DFT results

Within rVV10, tetragonal NpPd2Si2 (I4/mmm, no. 139) (remark: not the ground state) is found to have a calculated E_g of 0.00 eV. A (100)-oriented surface of tetragonal V2Al3 (P4/m, no. 83) (t_film = 9.0 Å) was studied in HSE06 hybrid DFT (remark: doubtful: it includes the strain energy of another functional's geometry), where its specific surface energy equals 2.25 J m⁻². tetragonal Ca4PdAg (P4/mcc, no. 124) was studied in GGA-PBEsol, where its volume per atom equals 27.9 Å³ per atom. Within r2SCAN meta-GGA, a (001)-oriented surface of orthorhombic NiCu3 (Pmmn, no. 59) (t_film = 8.6 Å) is found to have a near-Fermi-level density of states (DOS, window half-width ≈ 0.2 eV) of 0.446 states/eV per atom.